[r2SCAN] Ga2O3 with an amorphous structure, Ga atom (bonded to 4 O; 3.22 Å from the defect) at an O vacancy holding one H (charge +1; as H on metal; the missing O was bonded to 3 Ga; nearest metals Ga at 1.7 Å, Ga at 1.9 Å, Ga at 2.8 Å, Ga at 2.9 Å and Ga at 3.2 Å) (remark: not checked against measurements; a learned potential made the glass; without the cell's charged background, about 0.2 eV higher per unit of positive charge; with the core hole its sign may differ): initial-state contribution to the Ga 1s binding energy shift from the average over Ga atoms in the defect-free film = -0.16 eV, change in the atom's initial-state Ga 1s binding energy on introducing the defect = 0.16 eV
[r2SCAN] Ga-Zn-O in the amorphous phase (Ga:Zn at. ratio 2:1), Ga atom (bonded to 4 O; 3.29 Å from the defect) at an O vacancy holding two H (charge +2; as one H on metal and a hydroxyl; the missing O was bonded to 2 Ga and 1 Zn; nearest metals Zn at 1.7 Å, Ga at 1.8 Å, Ga at 3.1 Å, Ga at 3.3 Å and Ga at 3.3 Å) (remark: not checked against measurements; a learned potential made the glass; includes a lasting rearrangement of the glass; without the cell's charged background, about 0.2 eV higher per unit of positive charge; with the core hole its sign may differ): initial-state contribution to the Ga 1s binding energy shift from the average over Ga atoms in the defect-free film = -0.34 eV, change in the atom's initial-state Ga 1s binding energy on introducing the defect = 0.09 eV